- TlPuSiS4 (space group P-1): r2SCAN+rVV10 shifted to the HSE06 gap principal refractive index at 589 nm (axis inclined 47° to c) 2.33, refractive index at 589 nm for light polarized at 41° to b 2.39, refractive index at 589 nm for light polarized at 42° to a 2.41
- Rb$_2$ZnSi$_2$O$_6$ (space group C222$_1$, #20): r2SCAN shifted to the HSE06 gap index of refraction for a-polarized light (589 nm) 1.61, refractive index along the b axis at 589 nm 1.62, n (E ∥ c, λ = 589 nm) 1.61
- NpBr$_3$ (neptunium bromide) (space group P6$_3$/m, #176): r2SCAN+rVV10 shifted to the HSE06 gap refractive index perpendicular to the c axis at 589 nm 2.06, n (E ∥ c, λ = 589 nm) 2.12
- Rb$_4$PoSe (space group P4/mmm, #123): r2SCAN shifted to the HSE06 gap + SOC refractive index perpendicular to the c axis at 589 nm 2.11, n (E ∥ c, λ = 589 nm) 2.23
- CsAg$_2$F$_6$ (cesium silver fluoride) (space group R$\bar{3}$, #148): r2SCAN shifted to the HSE06 gap refractive index perpendicular to the c axis at 589 nm 1.15, n (E ∥ c, λ = 589 nm) 0.00
- BaNiN3 (space group C2/m): r2SCAN shifted to the HSE06 gap refractive index along the b axis at 589 nm 2.20, refractive index at 589 nm for light polarized at 9° to a 3.21, refractive index at 589 nm for light polarized nearly perpendicular to the ab plane 3.98
- Sn$_3$Se$_2$S$_2$ (space group C2/m, #12): r2SCAN+rVV10 shifted to the HSE06 gap principal refractive index at 589 nm (axis inclined 40° to c) 3.21, refractive index along the b axis at 589 nm 3.63, refractive index at 589 nm for light polarized at 25° to a 3.67
- C5H5AgN2O4 (space group C2/c, #15): r2SCAN+rVV10 shifted to the HSE06 gap refractive index along the b axis at 589 nm 1.63, refractive index at 589 nm for light polarized at 41° to a 1.82, principal refractive index at 589 nm (axis inclined 27° to c) 2.01
- Rb$_2$NaRh$_3$F$_{12}$ (rubidium sodium rhodium fluoride) (space group R$\bar{3}$m, #166): r2SCAN shifted to the HSE06 gap refractive index perpendicular to the c axis at 589 nm 1.71, n (E ∥ c, λ = 589 nm) 1.63
- Tl$_3$YPu$_2$Te$_6$ (thallium yttrium plutonium telluride) (space group C2/m, #12): r2SCAN+rVV10 shifted to the HSE06 gap principal refractive index at 589 nm (axis inclined 31° to c) 3.17, refractive index along the b axis at 589 nm 3.35, refractive index at 589 nm for light polarized at 13° to a 3.41
- Ba$_4$Sn$_3$O$_{10}$ (barium tin oxide) (space group I4/mmm, #139): r2SCAN shifted to the HSE06 gap refractive index perpendicular to the c axis at 589 nm 2.02, n (E ∥ c, λ = 589 nm) 2.03
- Rb$_2$CrTe$_3$O$_{12}$ (space group R$\bar{3}$m, #166): r2SCAN shifted to the HSE06 gap refractive index perpendicular to the c axis at 589 nm 1.96, n (E ∥ c, λ = 589 nm) 2.14
- NaAcO2 (space group I41/amd): r2SCAN shifted to the HSE06 gap refractive index perpendicular to the c axis at 589 nm 1.86, n (E ∥ c, λ = 589 nm) 1.90
- K$_3$Bi$_5$Cu$_2$S$_{10}$ (potassium bismuth copper sulfide) (space group Pnnm, #58): r2SCAN shifted to the HSE06 gap + SOC index of refraction for a-polarized light (589 nm) 3.66, refractive index along the b axis at 589 nm 4.09, n (E ∥ c, λ = 589 nm) 3.76
- Ag$_2$PS$_3$ (space group P2$_1$/c, #14): r2SCAN shifted to the HSE06 gap n (E ∥ c, λ = 589 nm) 2.58, refractive index along the b axis at 589 nm 2.62, refractive index at 589 nm normal to the bc plane 2.67
- K3ZnBr5 (space group I4/mcm): r2SCAN+rVV10 shifted to the HSE06 gap refractive index perpendicular to the c axis at 589 nm 1.76, n (E ∥ c, λ = 589 nm) 1.77
- C$_{10}$H$_{10}$N$_4$OS (space group P$\bar{1}$, #2): r2SCAN+rVV10 shifted to the HSE06 gap refractive index at 589 nm for light polarized at 35° to b 1.56, principal refractive index at 589 nm (axis inclined 16° to c) 2.05, refractive index at 589 nm for light polarized at 46° to a 2.37
- brannerite-type CuV2O6 (space group C2/m): r2SCAN shifted to the HSE06 gap refractive index along the b axis at 589 nm 2.29, refractive index at 589 nm for light polarized nearly perpendicular to the ab plane 2.36, refractive index at 589 nm for light polarized at 4° to a 2.55
- ScCrF5 (space group P21/c): r2SCAN+U shifted to the HSE06 gap refractive index at 589 nm for light polarized nearly perpendicular to the ab plane 1.47, refractive index along the b axis at 589 nm 1.49, refractive index at 589 nm for light polarized at 8° to a 1.50
- InWO4 (space group P21/c): r2SCAN+U shifted to the HSE06 gap principal refractive index at 589 nm (axis inclined 10° to c) 2.11, refractive index along the b axis at 589 nm 2.18, 589 nm index of refraction with vibration direction approximately normal to (100) 2.61
- LiMnPaO$_5$ (lithium manganese protactinium oxide) (space group C2/c, #15): r2SCAN+U shifted to the HSE06 gap principal refractive index at 589 nm (axis inclined 8° to c) 2.34, refractive index along the b axis at 589 nm 2.42, 589 nm index of refraction with vibration direction approximately normal to (100) 2.63
- Bi$_5$Al$_3$Cl$_{12}$ (bismuth aluminum chloride) (space group R$\bar{3}$c, #167): r2SCAN+rVV10 shifted to the HSE06 gap refractive index perpendicular to the c axis at 589 nm 2.44, n (E ∥ c, λ = 589 nm) 2.81
- K$_2$Tl$_3$AgBr$_6$ (potassium thallium silver bromide) (space group C2/m, #12): r2SCAN+rVV10 shifted to the HSE06 gap refractive index at 589 nm for light polarized at 11° to a 2.05, refractive index along the b axis at 589 nm 2.06, principal refractive index at 589 nm (axis inclined 30° to c) 2.11
- CuBSeS (space group I2$_1$2$_1$2$_1$, #24): r2SCAN shifted to the HSE06 gap index of refraction for a-polarized light (589 nm) 2.92, refractive index along the b axis at 589 nm 2.99, n (E ∥ c, λ = 589 nm) 2.95